Calculated properties

a mean-field microkinetic model on rev-vdW-DF2 (worse than guessing on published processes) predicts that thermal ALD of Mo on Mo(110) from MoF6, then AlH3(N(CH3)3) (doses: 10 Pa for 2 s then 100 Pa for 10 s, with 5 s purges) (remark: this model missed its lab check; some by-products' volatility is assumed; saturation is unsure, as dense layers rebuild the surface; by-products leave only because the model's crowding weakens their binding; the cycles deposit an excess of the co-reactant's metal, off the film's composition, with solid C favoured; the co-reactant alone keeps depositing its own metal; the outcome rests on a by-product's vapour pressure, which is very unsure) has a net Mo deposition per ALD cycle at 400 °C of 6.0 atoms/nm².
a mean-field microkinetic model on rev-vdW-DF2 (worse than guessing on published processes) gives three-step thermal ALD of Mo3Si with MoO2Cl2, Si2Cl6 and H2 pulses, in that order, on Si-terminated Mo3Si(110) (doses: 10 Pa for 2 s then 100 Pa for 10 s then 100 Pa for 10 s, with 5 s purges) (remark: this model missed its lab check; some by-products' volatility is assumed; saturation is unsure, as dense layers rebuild the surface; self-limited growth, with solid SiO2 favoured) a net Mo deposition per ALD cycle at 200 °C of 0.23 atoms/nm² and a net Si deposition per ALD cycle at 200 °C of 0.079 atoms/nm².
a mean-field microkinetic model on r²SCAN+rVV10//rev-vdW-DF2 (worse than guessing on published processes) predicts that the three-pulse thermal ALD process for MoSi2 with Mo(C6H6)2 first, Si2Cl6 second and H2 third on Si-terminated tetragonal MoSi2(112) (doses: 10 Pa for 2 s then 100 Pa for 10 s then 100 Pa for 10 s, with 5 s purges) (remark: this model missed its lab check; the model has no sink for the precursor's carbon, so any that stays limits growth; some by-products' volatility is assumed; no growth of MoSi2; that may be false, as this functional puts deposition too far uphill) has a net Mo deposition per ALD cycle at 300 °C of 0.00 atoms/nm², a net Si deposition per ALD cycle at 300 °C of 0.00 atoms/nm², a net Mo deposition per ALD cycle at 400 °C of 0.022 atoms/nm² and a net Si deposition per ALD cycle at 400 °C of 0.044 atoms/nm².